DFT (PBE) gives PtNi5 intermetallic [P2/m, No. 10] (+0.75% uniaxial deformation along [010]) a lattice constant a of 4.377 Å, a lattice constant b of 2.625 Å, a lattice constant c of 6.204 Å, a density of 11.38 g/cm³, a mean distance to the nearest neighbour of 2.496 Å and a shortest distance from Ni to its first shell of neighbours of 2.469 Å.